## RbF [Fm-3m, cubic], at the lattice parameters of CsF
LDA results
average ε∞: 2.071
n_avg (long-wavelength limit, mean over directions): 1.439
birefringence n∥ − n⊥ relative to the optic axis: 0.000
experiment: unstrained RbF (NaCl structure, Fm-3m): electronic permittivity 1.93 (290 K); unstrained RbF (cubic, Fm-3m): refractive index 1.396 (at 589 nm)

## Au3Br2I [I4/mmm, tetragonal]
PBE results
remark: doubtful: it includes the strain energy of another functional's geometry
heat of formation: 0.16 eV per atom